Computed values

With r2SCAN meta-GGA, we obtain for Mg2AgAu4Sn [R-3m] a minimum Mg–Au interatomic distance of 2.79 Å, a minimum Ag–Au interatomic distance of 2.85 Å and a minimum Au–Sn interatomic distance of 2.89 Å.